With BEEF-vdW on rev-vdW-DF2 geometries, we obtain for an ordered monolayer of the carboxylic acid C12H22O2 (R-COOH → RCOO* + ½ H2, R = undec-10-enyl) on bare Cu(111) surface (grafting density 4.55 molecules/nm², 1 per simulation cell) (remark: this kind of calculation missed its lab check; such changes were mostly too negative) a change in work function on coating of -0.53 eV.